Q: What does r²SCAN give for Sn substituting for Zr in SrZrGeO5 (space group C2/c) (1 in 4)?
A: The substitution energy is 5.48 eV.

Q: What does r2SCAN+rVV10 give for Re on the Mn site in Ti2MnIr2CoAl2 (space group P-4m2, no. 115) (substituted fraction x = 1/4) (remark: doubtful: it includes the strain energy of another functional's geometry)?
A: The substitution energy is -1.05 eV.

Task: estimate the MACE-MPA-0 (machine-learned potential) result for As on the Mn site in MnCo2Sn (space group Fm-3m, no. 225) (substituted fraction x = 1/8).
Answer: substitution energy 0.96 eV

Task: estimate the r2SCAN+SOC result for Ta on the Nb site (site 1 of 2) in niobium carbide (space group P63/mmc, no. 194) (substituted fraction x = 1/24).
Answer: substitution energy 0.02 eV

Task: estimate the PBEsol result for Sb on the Sn site (site 1 of 3) in Sn3Ge6Si (space group Cm, no. 8) (substituted fraction x = 1/9).
Answer: substitution energy 0.62 eV

Q: What does PET-OMat-S (machine-learned potential) give for Mg on the Ti site in TiMn2Ge (space group Fm-3m, no. 225) (substituted fraction x = 1/8)?
A: The substitution energy is 2.32 eV.

Q: What does HSE06 give for Mg substituting for Bi in LuBi2O4At (space group P4/mmm) (1 in 8) (remark: doubtful: it includes the strain energy of another functional's geometry)?
A: The substitution energy is -1.56 eV.

Task: estimate the r²SCAN result for Au substituting for Ru in YRuP (space group P-62m) (1 in 9).
Answer: substitution energy 0.70 eV

Q: What does PET-MAD-S 1.6+D3(BJ) (machine-learned potential) give for Nb on the Zr site (next to 6 Se) in Zr2TiS2Se4 (space group P3m1, no. 156) (substituted fraction x = 1/8)?
A: The substitution energy is 1.84 eV.

Task: estimate the SevenNet-0 (machine-learned potential) result for Te on the Br site in NaIBr2 (space group P63/mmc, no. 194) (substituted fraction x = 1/16).
Answer: substitution energy 1.02 eV

Q: What does rVV10 give for Te on the I site (site 3 of 4) in HgI2Cl (space group P1, no. 1) (substituted fraction x = 1/16)?
A: The substitution energy is 1.35 eV.

Task: estimate the SevenNet-l3i5 (machine-learned potential) result for Ba on the Sr site in SrLaPd2As2 (space group P-3m1, no. 164) (substituted fraction x = 1/4).
Answer: substitution energy 0.09 eV

Task: estimate the PBEsol result for Sb on the Sn site in Pb2SnSe2Te (space group P3m1, no. 156) (substituted fraction x = 1/4).
Answer: substitution energy 0.90 eV

Q: What does r²SCAN give for Zn on the Ga site in gallium(III) sulfide (space group I41md, no. 109) (substituted fraction x = 1/16)?
A: The substitution energy is 1.39 eV.

Q: What does HSE06 give for Pt on the Ag site in AgCu4Bi (space group F-43m, no. 216) (substituted fraction x = 1/4) (remark: doubtful)?
A: The substitution energy is -0.27 eV.

Q: What does PBEsol give for Ni on the Au site in TiAu4Zn3 (space group P4/mmm, no. 123) (substituted fraction x = 1/16)?
A: The substitution energy is 0.11 eV.

Q: What does PBEsol give for La on the Ba site in BaPt2Ga2 (space group I4/mmm, no. 139) (substituted fraction x = 1/5)?
A: The substitution energy is -0.69 eV.

Q: What does r²SCAN give for Be on the Ga site (site 3 of 4) in In4Ga4P3As5 (space group P3m1, no. 156) (substituted fraction x = 1/12)?
A: The substitution energy is 0.80 eV.

Task: estimate the HSE06 result for Te substituting for As in AlB3P3As (space group Pm) (1 in 8) (remark: doubtful: it includes the strain energy of another functional's geometry).
Answer: substitution energy 2.55 eV

Q: What does r2SCAN+rVV10 give for Sn substituting for V (site 6 of 6) in MgV2O4 (space group P3m1) (1 in 12)?
A: The substitution energy is 3.25 eV.

Q: What does PBEsol give for In substituting for Tl in Tl2Pd3Se4 (space group Fmmm) (1 in 8)?
A: The substitution energy is 0.27 eV.

Q: What does PET-OMAD-S (machine-learned potential) give for Ca on the Sr site in Sr2Au4Ge3Sb (space group C222, no. 21) (substituted fraction x = 1/6)?
A: The substitution energy is 0.27 eV.

Q: What does SCAN give for Hf on the Pb site in pyrite-type lead dioxide (substituted fraction x = 1/8)?
A: The substitution energy is -8.22 eV.

Task: estimate the r2SCAN+D3(BJ) result for Ti on the In site in Bi2Te3-type indium(III) telluride (space group R-3m, no. 166) (substituted fraction x = 1/14).
Answer: substitution energy -1.10 eV

Q: What does HSE06 give for Mn on the Fe site in Fe4PtPd (space group F-43m, no. 216) (substituted fraction x = 1/16) (remark: doubtful)?
A: The substitution energy is 0.35 eV.

Q: What does MS0 give for As on the N site (next to 2 Al, 3 In and 1 Sc) in ScIn2AlN4 (space group P2/m, no. 10) (substituted fraction x = 1/16) (remark: doubtful: it includes the strain energy of another functional's geometry)?
A: The substitution energy is 2.94 eV.

Task: estimate the r2SCAN+rVV10 result for Fe on the Ga site in chalcopyrite copper gallium diselenide (substituted fraction x = 1/8).
Answer: substitution energy 1.04 eV

Q: What does HSE06+D3(BJ) give for As on the S site (site 1 of 3) in TiPt4S3Se7 (space group P3m1, no. 156) (substituted fraction x = 1/9)?
A: The substitution energy is 0.44 eV.

Task: estimate the r2SCAN+SOC result for Ba substituting for Cs in CsZn4P3 (space group P4/mmm) (1 in 4) (remark: doubtful).
Answer: substitution energy -0.67 eV

Task: estimate the r2SCAN+SOC result for Cd on the Ga site in YPd5Ga (space group P4/mmm, no. 123) (substituted fraction x = 1/4).
Answer: substitution energy 1.89 eV

Q: What does r²SCAN give for S on the Cl site (site 2 of 4) in Sc5CCl8 (space group C2/m, no. 12) (substituted fraction x = 1/16)?
A: The substitution energy is 0.36 eV.

Q: What does r²SCAN give for Zn on the Tl site in PbTl2OsO6 (space group R-3, no. 148) (substituted fraction x = 1/6)?
A: The substitution energy is -0.68 eV.